Simulation summary

r2SCAN run on lithium nitridoferrate(II) (space group Immm) finished: magnetic moment = 0.4 μ_B/atom